At the HSE level, Al3Co4Sc (space group P4/mmm) shows a N(E) within ~0.4 eV of E_F of 0.235 states/eV per atom.
According to GGA-PBEsol, Br3ClCs2I2Ta (space group Fmm2) (remark: doubtful: a missing or small moment may come from starting with too little spin, or none) has a N(E) within ~0.4 eV of E_F of 0.745 states/eV per atom.
At the GGA-PBEsol level, Si incorporated on the Al sublattice (14-fold site) in Al2Ni4ScTi (space group P4/mmm) (substituted fraction x = 1/8) shows a N(E) within ~0.4 eV of E_F of 0.667 states/eV per atom.
According to N12, Al4Co5NiTa2 (space group I4/mmm) has a N(E) within ~0.4 eV of E_F of 0.621 states/eV per atom and an enthalpy of mixing ΔH_mix from the P4/mmm end members TaCo3Al2 and TaNi3Al2 of 2.741 meV atom⁻¹.
According to GGA-PBEsol, C3OSc8Se3 (space group R-3m) has a N(E) within ~0.4 eV of E_F of 0.407 states/eV per atom.
At the GGA-PBEsol level, Pt3Cu (space group Cmmm) shows a N(E) within ~0.4 eV of E_F of 0.959 states/eV per atom.
At the GGA-PBEsol level, Mo incorporated on the Ge sublattice in inverse Heusler CoFe2Ge (25% Mo doping) shows a N(E) within ~0.4 eV of E_F of 0.718 states/eV per atom, a spin polarization around the Fermi energy of -13.25 %, a net spin magnetisation per cell of 20.09 μB and a maximum atom-resolved spin moment of 2.744 μB.
According to r²SCAN, Al4Co2TaTi (space group P4mm) has a N(E) within ~0.4 eV of E_F of 0.618 states/eV per atom.
According to WC, Na incorporated on the Ca sublattice in CaSi4Sr (space group P-3m1) (substituted fraction x = 1/4) has a N(E) within ~0.4 eV of E_F of 0.204 states/eV per atom.
According to r²SCAN+D3(BJ), Sb incorporated on the Cu sublattice in AlCuPt2 (space group P4/mmm) (substituted fraction x = 1/8) has a N(E) within ~0.4 eV of E_F of 0.262 states/eV per atom.
At the MGGAC level, MgZr3C2 (space group P63/mmc) shows a N(E) within ~0.4 eV of E_F of 0.466 states/eV per atom.
At the r²SCAN+SOC level, Mg substituting for Ta in C15 TaV2 (space group Fd-3m) (1 in 8) shows a N(E) within ~0.4 eV of E_F of 1.094 states/eV per atom.